NbMoSi2C4 in P3m1, P3m1 ordering, 10% unlike pairs; mBEEF (remark: doubtful: it includes the strain energy of another functional's geometry); total energy minus that of the P3m1 configuration in which 40% of pairs are unlike: -108.2 meV per atom
ZrMoSi2C4 in P3m1, P3m1 ordering, 20% unlike pairs; r2SCAN+D3(BJ)-ATM; total energy minus that of the P3m1 configuration in which 40% of pairs are unlike: -89.22 meV per atom
In4NP2Sb in P3m1, P3m1 order with 10% unlike pairs; MACE-MPA-0 (machine-learned potential); total energy minus that of the P3m1 configuration in which 40% of pairs are unlike: -6.631 meV per atom
Hf2MoSiC4 in P3m1, P3m1 ordering, 10% unlike pairs; PET-MAD-S 1.6 (machine-learned potential); total energy minus that of the P3m1 configuration in which 40% of pairs are unlike: 9.400 meV per atom